First-principles data

Compound & Symmetry & Case & Theory & Remark & Result \\
\hline
the reaction Hf(NH2)I2* → Hf(HI)(NH)I* on Hf/N-terminated HfN(100) & - & - & RPBE//rev-vdW-DF2 & this method puts whole depositions too far uphill; the program warned about an electronic state & reaction energy (each species adsorbed separately) 1.88 eV \\
non-crystalline In–Ga–Zn oxide with [In]:[Ga]:[Zn] = 1:1:2 & - & metal with a share of the trapped electrons at an O vacancy (charge 0) & HSE06 on r²SCAN geometries & such values missed their lab check, which had only other elements; a learned potential made the glass; some sites may ionize in a larger cell; some sites aren't minima in HSE06; some sites include a lasting rearrangement of the glass & size of the quadrupole coupling C_Q of ¹¹⁵In (mean over 12 sites where that is In) 317 MHz; size of the quadrupole coupling C_Q of ¹¹⁵In (lowest of 12 sites where that is In) 95 MHz; size of the quadrupole coupling C_Q of ¹¹⁵In (highest of 12 sites where that is In) 458 MHz; scatter (1σ) of the size of the quadrupole coupling C_Q of ¹¹⁵In (over 12 sites where that is In) 97 MHz \\
non-crystalline In-Zn oxide of metal composition In:Zn = 1:5 & - & Zn atom (bonded to 4 O; 3.27 Å from the defect) at an O vacancy (charge +2; the missing O was bonded to 4 Zn; nearest metals Zn at 1.9 Å, Zn at 2.3 Å, Zn at 2.3 Å, Zn at 2.6 Å and Zn at 3.1 Å) & LAK on r²SCAN geometries & such values missed their lab check; a learned potential made the glass & quadrupole coupling C_Q of ⁶⁷Zn -16.0 MHz \\
bare W(110) & - & reaction Hf(NMe2)4 → C8H23HfN4* + H* (by C-H scission; Hf(NMe2)4 = tetrakis(dimethylamido)hafnium) at a full inhibitor layer of pyrrole (bound by pyrrole → C4H4N* + ½ H2; 4.7 per nm²), 1.48 nm² cell & optB88-vdW//r²SCAN+rVV10 & not checked against measurements; a product has no bond to the surface, and might desorb & reaction energy (from the separated reactants to the adsorbed products) -0.17 eV \\
dehydrated a-SiO$_{2}$ (1.4 free OH nm⁻², strained and exposed Si) & - & MoO2Cl2 adsorbed on a full inhibitor layer of butanethiol (bound by BuSH → C4H9S* + H*; 0.7 per nm²), slab cell with a surface area of 1.45 nm² & HSE06-D3(BJ)//r²SCAN+rVV10 & not checked against measurements; one patch of a glass that a learned potential made; the slab has a lower form & molecular adsorption energy (negative if bound) -0.81 eV \\
gaseous Lu(OH)2 & - & name: dihydroxolutetium & binary-encounter-Bethe (BEB) theory on Hartree-Fock orbitals with an ωB97M-V threshold & not checked against measurements; Hartree-Fock's electronic state may differ from DFT's & total electron-impact ionization cross section at 50 eV 7.46 Å²; total electron-impact ionization cross section at 70 eV 7.98 Å²; total electron-impact ionization cross section at 100 eV 7.98 Å²; total electron-impact ionization cross section at 200 eV 6.83 Å²; total electron-impact ionization cross section at 500 eV 4.50 Å²; total electron-impact ionization cross section at 1000 eV 2.97 Å² \\
amorphous In-Ga-Zn oxide (In:Ga:Zn = 2:3:1) & - & O atom (bonded to 1 In and 2 Ga; 2.53 Å from the defect) at interstitial H (charge -1; as a hydroxyl; nearest metals Ga at 2.5 Å, Ga at 2.6 Å, Ga at 2.6 Å, In at 2.9 Å and In at 2.9 Å) & r²SCAN & not checked against measurements; a learned potential made the glass; it may ionize in a larger cell; metals trap two of the electrons, and in HSE06 such forms are almost never as stable as charge +1; without the cell's charged background, about 0.2 eV higher per unit of positive charge; with the core hole its sign may differ & initial-state O 1s binding-energy shift (relative to its element's mean in the defect-free film) -0.38 eV; initial-state O 1s binding-energy shift (relative to the same atom without the defect) -0.07 eV \\
polar orthorhombic (Pca21) Hf0.5Zr0.5O2 with Al on 12.5% of the cation sites and compensating vacancies on 3.12% of the O sites & - & (111) film at 0% biaxial strain, one quasi-random Hf14Zr14Al4O62 cell & GGA-PBEsol & not checked against measurements; a more distorted form of the stress-free polar phase is lower & mean optical permittivity 5.09 \\
α-Al2O3 & R-3c & P on O's site, net spin 0 μB at charge +1 and 1 μB at charge 0 & HSE & a lower electronic state was found; other motions may carry the capture; such barriers missed their lab check, and real ones can be far lower & Marcus capture barrier (hole capture at charge 0) 0.12 eV \\
gas-phase ligand exchange Rh(CH2CHCHCH2)Cp + AlH3 → RhH(CH2CHCHCH2) + AlH2Cp & - & - & PW6B95-D3(BJ)//ωB97X-D3(BJ) & not checked against measurements & reaction enthalpy at 298 K 147.4 kJ/mol \\
non-crystalline In-Zn oxide of metal composition In:Zn = 2:1 & - & Zn atom (bonded to 4 O and 1 H; to 5 O without the defect; 1.74 Å from the defect) at interstitial H (charge -1; as H on metal; nearest metals Zn at 1.6 Å, Zn at 1.7 Å, In at 3.0 Å, Zn at 3.3 Å and In at 3.4 Å) & r²SCAN & not checked against measurements; a learned potential made the glass; usually not the lowest form at this charge; without the cell's charged background, about 0.2 eV higher per unit of positive charge; with the core hole its sign may differ & initial-state Zn 1s binding-energy shift (relative to its element's mean in the defect-free film) -0.11 eV; initial-state Zn 1s binding-energy shift (relative to the same atom without the defect) 0.36 eV \\
IrAl & Pm-3m & free-standing 0.59 nm diameter [100] nanowire, 6 atoms per repeat, as Al3Ir3 & r²SCAN & magnetic here, unlike the bulk, perhaps spuriously & mean change in bond length on relaxing from the ideal cut -2.9 %; largest distance between nuclei across the wire 4.4 Å \\
vacant O site near the interface of (001)-oriented monoclinic HfO$_{2}$ on amorphous SiO$_{2}$ & - & within a-SiO$_{2}$, 1.9 Å beyond interface 2, first shell of 2 Si & r²SCAN & one site in one model; a nearby site is lower; a lower state of another sort isn't counted; the same calculation in HSE06 missed its lab check & effective correlation energy U (charge +1) -2.57 eV \\
wurtzite GaN with Dy on 16.7% of the cation sites & - & stress-free, one quasi-random Ga40Dy8N48 cell & DFT-LDA & not checked against measurements & electromechanical coupling kt² 5.1 % \\
*SiH$_{2}$I$_{2}$ → *SiH$_{2}$I + *I over Mo(110) & - & - & optB88-vdW//rev-vdW-DF2 & the same calculation in rev-vdW-DF2 missed its lab check; it probably has a faster way to split; no saddle, as the path falls straight to the products; a reactant or product has no intact minimum; further bonds break past the saddle & energy of the proposed path's top relative to the gas-phase reactant -3.66 eV \\
non-crystalline In–Ga–Zn oxide with [In]:[Ga]:[Zn] = 10:1:1 & - & In atom (neighbours O at 2.04, 2.05, 2.09 and 2.24 Å; nearest metal Zn at 2.98 Å; 2.43 Å from the defect) at an O vacancy (charge +1; the missing O was bonded to 4 In; nearest metals In at 2.2 Å, In at 2.3 Å, In at 2.4 Å and In at 2.7 Å) & LAK on r²SCAN geometries & not checked against measurements; a learned potential made the glass; it may ionize in a larger cell; the isotropic part lacks core polarization; this form is never the stable one in HSE06 & isotropic ¹¹⁵In hyperfine coupling 188 MHz; principal ¹¹⁵In hyperfine value (smallest in size) 185 MHz; principal ¹¹⁵In hyperfine value (middle in size) 188 MHz; principal ¹¹⁵In hyperfine value (largest in size) 190 MHz \\
monoclinic ZrO$_{2}$, space group P21/c, with Si substituted on 6.25% of the cation sublattice & - & epitaxially strained to the (111) plane of the polar phase at -1% biaxial strain, in its own lowest-energy orientation, single Zr$_{30}$Si$_{2}$O$_{64}$ SQS & GGA-PBEsol & not checked against measurements; the monoclinic phase is strongly distorted & shortest edge of the pseudocubic cell 5.039 Å; middle edge of the pseudocubic cell 5.163 Å; longest edge of the pseudocubic cell 5.379 Å \\
the gas-phase dissociation CrOCl4 → CrCl4 + O & - & - & r²SCAN-D4//ωB97X-D3(BJ) & not checked against measurements & bond dissociation energy at 0 K 2.49 eV \\
Si(100)-(2×1) surface with every surface dimer terminated by one H per atom & - & etch step (*Si)2(*SiH)SiH + H2O(g) + NH3(g) → (*Si)2(*SiH)Si(OH) + H2(g) + NH3(g) (H2O replacing H, with NH3 as the proton's relay), A = 1.18 nm² per surface cell & RPBE//r²SCAN+rVV10 & r2SCAN+rVV10 missed its lab check on barriers; the saddle may be that of another motion & activation barrier (from the adsorbed state) 0.81 eV; transition-state energy (relative to the separated reactants) 0.84 eV; reverse barrier (from the adsorbed products) 0.99 eV; overall barrier (largest rise from any state to a later one, desorption included) 0.88 eV \\
adsorbed SiH$_{3}$ layer on the Si-terminated (210) surface of HfSi (lattice constants b < c < a) & - & lateral cell area: 1.07 nm² & optB88-vdW//rev-vdW-DF2 & not checked against measurements & mean formation energy per adsorbate (6.5 per nm², against SiH4(g) and H2(g)) -0.60 eV; mean formation energy per adsorbate (8.4 per nm², against SiH4(g) and H2(g)) -0.28 eV \\
zinc-blende GaSb & F-43m & Cr on Ga's site & r²SCAN+rVV10 with HSE06 band edges & an unsure finite-size correction; spin-orbit coupling matters here, and is left out; less sure for a partly filled d or f shell; this method missed its lab check & transition level above valence band (0/-1) 0.46 eV; transition level below conduction band (0/-1) 0.42 eV \\
clean Cu(111) & - & C atom (bonded to 2 H, C and I) of intact adsorbed EtI, adsorbate coverage of 1.14 per nm² & r²SCAN ΔSCF on r²SCAN+rVV10 geometries & its lab check passed, but had no case like this & core-level C 1s binding energy (from the Fermi level, calibrated to one measured line) 284.34 eV \\
atomic chlorine incorporated interstitially just below the Si-terminated (111) facet of CoSi$_{2}$ & - & 2.0 Cl/nm², most stable site at a depth of 2.58–5.16 Å & rev-vdW-DF2 & a whole plane shifted sideways, so it may depend on the slab's size & vibrational frequency of Cl in the fixed host (lowest of three modes) 183 cm⁻¹; vibrational frequency of Cl in the fixed host (middle of three modes) 365 cm⁻¹; vibrational frequency of Cl in the fixed host (highest of three modes) 418 cm⁻¹ \\
CH adsorbed on Rh(111) precovered with 3.0 CHC per nm² & - & 1.01 nm² cell & rev-vdW-DF2 & - & shortest bond from adsorbate C to surface Rh 1.97 Å; C-H bond length within the adsorbate 1.10 Å \\
gas-phase reaction TiI4 + HF → TiFI3 + HI & - & - & transition-state theory on PBE0-D3(BJ) & not checked against measurements; the barrier from the reactants' complex may be much higher & log10 of the rate per molecule in s⁻¹ under 100 Pa of the co-reactant (200 °C) 0.1; log10 of the rate per molecule in s⁻¹ under 100 Pa of the co-reactant (300 °C) 0.7; log10 of the rate per molecule in s⁻¹ under 100 Pa of the co-reactant (400 °C) 1.2 \\
Rh3Tl2S2 & R-3m & r2SCAN structure & LAK + Boltzmann transport with a constant mean free path & the same calculation in r2SCAN missed its lab check & ordinary weak-field Hall coefficient at 295 K (negative if electron-like) (field along a) 3.49 ×10⁻¹⁰ m³/C; ordinary weak-field Hall coefficient at 295 K (negative if electron-like) (field along c) 7.66 ×10⁻¹⁰ m³/C; ordinary weak-field Hall coefficient at 295 K (negative if electron-like) (averaged over directions) 4.88 ×10⁻¹⁰ m³/C \\
Al$_{6}$Re & Cmcm & random vacancies on the Re sublattice, 6.1 defects per 100 lattice sites, i.e. 43% of the Re sublattice & r²SCAN on PBEsol geometries & the perfect host distorts too & density of states at the Fermi level 0.34 states/(eV atom) \\
amorphous InGaZnO4 (cooled at 270 K/ps) & - & O atom (bonded to 1 Ga and 3 Zn; 3.94 Å from the defect) at interstitial H (charge +1; as a hydroxyl; nearest metals Ga at 2.3 Å, Zn at 2.5 Å, Zn at 2.6 Å, Ga at 2.6 Å and Zn at 2.8 Å) & HSE06 on r²SCAN geometries & such values missed their lab check; a learned potential made the glass; includes a lasting rearrangement of the glass & quadrupole coupling C_Q of ¹⁷O -3.06 MHz \\
m-hafnium dioxide & - & C-F pair ($\mathrm{C_{O}}$–$\mathrm{F_{i}}$), charge 0, spin 1/2, on the O site with 3 Hf at a mean 2.08 Å, about C1 symmetry, nucleus: C with 1 O at 1.44 Å and 3 Hf at 2.21 to 2.53 Å, part of the defect and with the most spin & DD-PBE0 on HSE06 geometries & a lower, rearranged state exists & isotropic ¹³C hyperfine coupling a 63.2 MHz; axial ¹³C hyperfine coupling b (A∥ = a + 2b) 63.1 MHz; net spin on the atom (in its Voronoi cell) 0.676 electrons \\
beta-Si3N4 & P63/m & Mg on Si's site next to a vacancy of N, charge -2, spin 1/2, on the N site with 3 Si at a mean 1.73 Å, about Cs symmetry, nucleus: N with 2 Si at 1.66 Å and 1 Mg at 2.00 Å, 3.05 Å from the atom with the most spin & PBEsol on HSE06 geometries & - & isotropic ¹⁴N hyperfine coupling a 5.96 MHz; axial ¹⁴N hyperfine coupling b (A∥ = a + 2b) 0.67 MHz; net spin on the atom (in its Voronoi cell) 0.018 electrons \\
non-crystalline In–Ga–Zn oxide with [In]:[Ga]:[Zn] = 1:3:6 & - & O atom (bonded to 1 In, 1 Ga and 2 Zn; 2.48 Å from the defect) at interstitial H (charge -1; as H on metal; nearest metals Ga at 1.6 Å, Zn at 1.9 Å, Ga at 2.5 Å, Zn at 3.2 Å and Zn at 3.5 Å) & r²SCAN & not checked against measurements; a learned potential made the glass; usually not the lowest form at this charge; without the cell's charged background, about 0.2 eV higher per unit of positive charge; with the core hole its sign may differ & initial-state O 1s binding-energy shift (relative to its element's mean in the defect-free film) -0.03 eV; initial-state O 1s binding-energy shift (relative to the same atom without the defect) -0.24 eV \\
F substitutional at the S site of freestanding single-layer 1T-PtS$_{2}$ & - & - & dielectric-dependent range-separated hybrid r²SCAN & such values missed their lab check & transition level above valence band (+1/0) 1.42 eV; transition level below conduction band (+1/0) 1.74 eV; transition level relative to the vacuum level (+1/0) -5.84 eV; transition level above valence band (0/-1) 2.53 eV; transition level below conduction band (0/-1) 0.63 eV; transition level relative to the vacuum level (0/-1) -4.74 eV \\